Calculated properties

[transition-state theory on optB88-vdW//r²SCAN+rVV10] a-SiO₂ (4.1 OH/nm²), reaction WF6 → WF5* + F* (opening one of the surface's Si-O bonds), 1.45 nm² cell, gas at 10 Pa (remark: r2SCAN+rVV10 missed its lab check on sticking probabilities; one patch of a glass that a learned potential made; the product can fall back, so it assumes a further step that takes 1 s; the slab has a lower form; with estimated vibrations): log10 of the site-normalized net reaction rate in s⁻¹ at 150 °C, with competing channels neglected = -5.8, log10 of the site-normalized net reaction rate in s⁻¹ at 250 °C, with competing channels neglected = -5.0, log10 of the site-normalized net reaction rate in s⁻¹ at 350 °C, with competing channels neglected = -5.6, log10 of the site-normalized net reaction rate in s⁻¹ at 450 °C, with competing channels neglected = -6.7
[transition-state theory on rev-vdW-DF2//r²SCAN+rVV10] pristine W(110), reaction HfCpCl3 → Hf(C5H5)Cl2* + Cl* (HfCpCl3 = trichloro(cyclopentadienyl)hafnium) at a full inhibitor layer of butanethiol (bound by BuSH → C4H9* + S* + ½ H2; 2.7 per nm²), 1.48 nm² cell, gas at 10 Pa (remark: not checked against measurements; no saddle was found; the inhibitors move aside, over an unknown barrier; the product can fall back, so it assumes a further step that takes 1 s; the products lie above the transition state; with estimated vibrations): log10 of the site-normalized net reaction rate in s⁻¹ at 150 °C, with competing channels neglected = -18.5, log10 of the site-normalized net reaction rate in s⁻¹ at 250 °C, with competing channels neglected = -17.8, log10 of the site-normalized net reaction rate in s⁻¹ at 350 °C, with competing channels neglected = -17.3
[transition-state theory on r²SCAN+rVV10] non-crystalline Si₃N₄ with 4.3 surface NH₂ and 4.3 surface NH per square nanometer, reaction N-[C3H7Cl2Si]* + HfCp(NMe2)3 → N-Hf(C5H5)(NMe2)2* + [C3H7Cl2Si]NMe2 (HfCp(NMe2)3 = (cyclopentadienyl)tris(dimethylamido)hafnium) at a full inhibitor layer of trichloro(propyl)silane (bound by Si(nPr)Cl3 + H* → SiC3H7Cl2* + HCl; 2.6 per nm²), less one molecule per cell,, 1.16 nm² cell, gas at 10 Pa (remark: not checked against measurements; from a constrained structure, not a true saddle; its edge-sharing tetrahedra may be unusually reactive; one patch of a glass that a learned potential made; the final products' energy is unknown; the slab has a lower form; with estimated vibrations): log10 of the site-normalized net reaction rate in s⁻¹ at 150 °C, with competing channels neglected = -44.8, log10 of the site-normalized net reaction rate in s⁻¹ at 250 °C, with competing channels neglected = -37.6, log10 of the site-normalized net reaction rate in s⁻¹ at 350 °C, with competing channels neglected = -32.6
[transition-state theory on optB88-vdW//r²SCAN+rVV10] pristine Ru(0001), reaction Ru(EtCp)2 → C14H17Ru* + H* (by C-H scission; Ru(EtCp)2 = bis(ethylcyclopentadienyl)ruthenium) at a full inhibitor layer of isopropanol (bound by iPrOH → C3H7O* + ½ H2; 3.8 per nm²), less one molecule per cell,, 1.57 nm² cell, gas at 10 Pa (remark: not checked against measurements; a lower path may exist; assumes that the H is carried off; the inhibitors move aside, over an unknown barrier; the top may be a constrained point on the way into the layer; with estimated vibrations): log10 of the site-normalized net reaction rate in s⁻¹ at 150 °C, with competing channels neglected = -8.0, log10 of the site-normalized net reaction rate in s⁻¹ at 250 °C, with competing channels neglected = -6.8, log10 of the site-normalized net reaction rate in s⁻¹ at 350 °C, with competing channels neglected = -5.9
[transition-state theory on rev-vdW-DF2//r²SCAN+rVV10] a-Al₂O₃ (7.2 OH/nm²), reaction O-H* + Mo(PhEt)2 → O-Mo(PhEt)(PhEt·H)* (Mo(PhEt)2 = bis(ethylbenzene)molybdenum) at a full inhibitor layer of ethanol (bound by EtOH + OH* → C2H5O* + H2O; 5.4 per nm²), 1.11 nm² cell, gas at 10 Pa (remark: not checked against measurements; a spectator ligand has slipped on or left its metal; crowded by its periodic images; from a constrained structure, not a true saddle; one patch of a glass that a learned potential made; the product can fall back, so it assumes a further step that takes 1 s; the slab has a lower form; with estimated vibrations): log10 of the site-normalized net reaction rate in s⁻¹ at 150 °C, with competing channels neglected = -51.3, log10 of the site-normalized net reaction rate in s⁻¹ at 250 °C, with competing channels neglected = -44.6, log10 of the site-normalized net reaction rate in s⁻¹ at 350 °C, with competing channels neglected = -40.0